DFT results

compound	space group	system	method	remark	result	lab value
WMoSe4	Pmma	sheet, 2 layers	HSE06@PBE	-	IP 5.2 eV	-
ordered Si$_{0.5}$Ge$_{0.5}$O$_{2}$	I4$_{1}$md	-	GGA-PBE	doubtful: it includes the strain energy of another functional's geometry	formation enthalpy -2.0 eV per atom	-
Al4P3As	R3m	-	r²SCAN	-	theoretical band gap E$_{g}$ 1.6 eV	-
3R-MoSe$_{2}$	-	sheet, 1L nanosheet	r2SCAN+rVV10	-	CBM depth below vacuum 3.9 eV	-
Sr2ZrRuO6	I4/m	neutral Sr vacancy, 30-atom cell, from the pure elements	GGA-PBEsol	-	formation enthalpy 5.9 eV	-
monoclinic ZrO$_{2}$	P2$_{1}$/c	(1 0 0)-oriented surface, t$_{film}$ = 10.1 Å	GGA-PBEsol	-	CBM depth below vacuum 3.8 eV	ZrO2 (phase not stated): electron affinity = 2.4 eV
AlScGaN$_{3}$	I4mm	(1 1 0)-oriented surface, t$_{film}$ = 4.3 Å	vdW-DF	-	CBM depth below vacuum 2.7 eV	-
2H-MoTe$_{2}$	P6$_{3}$/mmc	-	LDA	-	conduction-band effective mass 0.49 m_0	-
Cu$_{3}$Al$_{2}$	C2/m	(1 0 0)-oriented surface, t$_{film}$ = 7.1 Å	GGA-PBEsol	-	work function Φ 4.5 eV	-
In3GaN4	R3m	neutral In interstitial, 32-atom cell, from the pure elements	PET-OMat-S+D3(BJ) (machine-learned potential)	-	formation enthalpy 5.5 eV	-
HfWC	P3m1	-	SevenNet-l3i5 (machine-learned potential)	-	C$_{44}$ 88.87 GPa; Poisson's ratio (Hill) 0.346; longitudinal sound velocity v$_{l}$ (polycrystalline) 4.944 km/s; speed of sound (shear waves, polycrystal) 2.397 km/s; Debye temperature from elastic constants 331.4 K	-
ordered In$_{0.25}$Al$_{0.25}$Ga$_{0.5}$P	Cm	(0 1 0)-oriented surface, t$_{film}$ = 7.9 Å	PBE+D3(BJ)	-	CBM depth below vacuum 3.8 eV	-